Computed values

Mo(110), with half a layer of O in threefold hollows (2×1), surface Mo atom (bonded to 2 O and 10 Mo, and to S of the adsorbate; 1.1 Å below the adsorbate-free surface's top heavy atom) beside reacted BuSH (split into C4H9S (on Mo) and H (on Mo)), coverage 0.89 per nm² by PBEsol ΔSCF on r2SCAN+rVV10 geometries (remark: its lab check passed, but had no case like this; other products may be lower) -> EB(Mo 3d5/2) (EF = 0, calibrated to one experimental line) 228.28 eV, Mo 3d5/2 chemical shift referenced to the substrate's own Mo 3d5/2 line 0.38 eV